{"formula": "M-type YTaO4", "case": "Ta_i", "xc": "DD-RSH-CAM", "remark": "further charges may be stable", "(+/0) thermodynamic transition level above the valence band edge [eV]": 5.27, "(+/0) thermodynamic transition level below the conduction band edge [eV]": 1.71, "(0/-) thermodynamic transition level above the valence band edge [eV]": 5.52, "(0/-) thermodynamic transition level below the conduction band edge [eV]": 1.46}
{"formula": "La-In compound La2In", "sg": "P-6m2", "case": "(11-20) slab, outermost layer La2In, subsurface La2In", "xc": "r2SCAN", "scalar surface stress ½ Tr f (positive if tensile) [N/m]": 1.1}
{"formula": "(11-1)-oriented Ag2InGaTe2Se2 surface", "sg": "C2", "case": "outermost layer Te, subsurface In, from the bulk band edges", "xc": "HSE06", "electron affinity χ [eV]": 4.5}
{"formula": "beta-Si3N4", "sg": "P63/m", "case": "B on Si's site next to interstitial O", "xc": "HSE06", "remark": "the host may rearrange around B_Si–O_i(-3); B_Si–O_i can rearrange into a lower defect", "total magnetization for charge state q = -3 [μ_B]": 0}